Calculated properties

ordered Zr0.75Ti0.25O2 (Cm) by SevenNet-l3i5 (machine-learned potential) => mixing enthalpy with respect to C2/m TiO2 and C2/m ZrO2 8.569 meV atom⁻¹
CoAg (P-3m1), (10-10) facet, 7.0 Å thick film by DFT-PBEsol => mean density of states in a window of roughly ±0.2 eV centred on EF 0.920 states/eV per atom, spin polarization near the Fermi level -65.46 %, maximum site-projected spin moment 1.828 Bohr magnetons